{"compound": "fragmentation of surface-bound SiCl3OCH(CH3)2 into surface-bound CH3CH(CH3)O and SiCl3 on the Si-terminated (021) plane of C49-type TiSi2 (a shortest, b longest)", "method": "RPBE//rev-vdW-DF2", "remark": "a lower path, on which other bonds change too, may exist; the reactant is unbound in this method, so this means little", "reaction barrier measured from the adsorbed reactant [eV]": 1.84}
{"compound": "reaction H2* → 2 H* on Ru(0001) precovered with 2.9 tmm per nm²", "system": "1.02 nm² cell, tmm: trimethylenemethane", "method": "RPBE//rev-vdW-DF2", "remark": "an adsorbed state may be short-lived", "reaction barrier measured from the adsorbed reactant [eV]": 0.06}
{"compound": "the reaction AlH(N(CH3)3)* → AlH* + N(CH3)3* on Al/Sc-terminated Al3Sc(111)", "method": "rev-vdW-DF2", "remark": "this method missed its lab check", "reaction barrier measured from the adsorbed reactant [eV]": 0.58}
{"compound": "decomposition of surface-bound IrO(CH2CHCH2) to surface-bound Ir(CH2CHCH2) and oxygen adatom on Ir(111)", "method": "RPBE//rev-vdW-DF2", "reaction barrier measured from the adsorbed reactant [eV]": 0.33}
{"compound": "the reaction Mo(C6H6)2* → Mo(C6H6)* + C6H6* on Mo(110)", "method": "RPBE//rev-vdW-DF2", "remark": "the path may rise further; only an estimate, as no saddle converged", "reaction barrier measured from the adsorbed reactant [eV]": 0.07, "transition-state energy referenced to the vapour-phase reactant [eV]": -0.10}
{"compound": "the reaction CH2NH* → CH2N* + H* on Al/Ni-terminated NiAl(110)", "method": "optB88-vdW//rev-vdW-DF2", "remark": "the same calculation in rev-vdW-DF2 missed its lab check", "reaction barrier measured from the adsorbed reactant [eV]": 1.09, "transition-state energy referenced to the vapour-phase reactant [eV]": -0.13}
{"compound": "decomposition of surface-bound CCHCHCHCCH2CH2CO to surface-bound CCHCHCHCCHCH2CO and hydrogen adatom on Rh(111)", "method": "RPBE//rev-vdW-DF2", "reaction barrier measured from the adsorbed reactant [eV]": 0.88}
{"compound": "the reaction CH2CHCCH* → CHCHCCH* + H* on Ni/Si-terminated NiSi(010) (axes b < a < c)", "method": "RPBE//rev-vdW-DF2", "reaction barrier measured from the adsorbed reactant [eV]": 0.99, "transition-state energy referenced to the vapour-phase reactant [eV]": -1.28}
{"compound": "surface reaction HfH(ads) → Hf(ads) + H(ads) on Hf/N-terminated HfN(100)", "method": "optB88-vdW//rev-vdW-DF2", "remark": "the same calculation in rev-vdW-DF2 missed its lab check; the program warned about an electronic state", "reaction barrier measured from the adsorbed reactant [eV]": 0.92}
{"compound": "splitting of HCOOH* into co-products HCO* and OH* on the (0001) face of cobalt", "method": "r2SCAN+rVV10//rev-vdW-DF2", "remark": "the same calculation in rev-vdW-DF2 missed its lab check; the barrier may be far too high, as the path may not begin at the reactant's lowest pose", "reaction barrier measured from the adsorbed reactant [eV]": 0.74, "transition-state energy referenced to the vapour-phase reactant [eV]": -0.05}
{"compound": "dissociation of adsorbed MoOBr2 into MoBr2* and O* on Si-terminated Mo3Si(110)", "method": "RPBE//rev-vdW-DF2", "reaction barrier measured from the adsorbed reactant [eV]": 0.43}
{"compound": "H loss from HCHO* to give HCO* and H* on the Si-terminated (10-11) facet of hexagonal-phase MoSi2", "method": "RPBE//rev-vdW-DF2", "reaction barrier measured from the adsorbed reactant [eV]": 1.17, "transition-state energy referenced to the vapour-phase reactant [eV]": -0.18}